{"formula": "monolayer HfSe2 on a polar monolayer of CuBiP2Se6", "case": "√3×√3 on 1×1 cells, rotated by 30°, the polar layer strained to fit, as the polar layer's dipole switches from away from HfSe2 to toward it", "xc": "optB86b-vdW", "remark": "not checked against measurements", "electrostatic potential step change, top minus bottom vacuum [V]": 0.628, "change in conduction band offset (HfSe2 CBM minus polar-layer CBM) [eV]": -0.344, "change in the interlayer electrostatic potential offset (mean over HfSe2 atoms minus mean over polar-layer atoms) [V]": 0.314}